Compound & Space group & Functional & Density of states within about 0.4 eV of the Fermi level [states/eV per atom] \\
\hline
trigonal Sr9In3O2 & P-3 & HSE06 & 0.698 \\